DFT results

Mn4OsGe (Cmmm)
functional: PBEsol
remark: doubtful: it relaxed to a cell whose proportions differ from the given one's by over 8%
net magnetization: 0.19 μB per atom